First-principles data

Compound; Symmetry; Case; Method; Result
AgPd2S3; No. 164; Se_{S} defect, 1 in 18; HISS; "computed largest Eg near the Fermi energy 0.892 eV; computed energy gap between occupied and unoccupied states 0.892 eV"
ZnMg2O3; No. 123; Bi_{Zn} defect, 1 in 8; SCAN; "computed largest Eg near the Fermi energy 1.770 eV; computed energy gap between occupied and unoccupied states 0.000 eV"
RaS2; No. 15; As_{S} defect, 1 in 16; HSE06; "computed largest Eg near the Fermi energy 1.055 eV; computed energy gap between occupied and unoccupied states 1.055 eV; net μ_spin per cell 1 μ_B; maximum atom-resolved spin moment 0.288 μ_B"
gahnite (zinc aluminate); -; Cd_{Zn} defect, 1 in 8; r²SCAN; "computed largest Eg near the Fermi energy 4.538 eV; computed energy gap between occupied and unoccupied states 4.538 eV"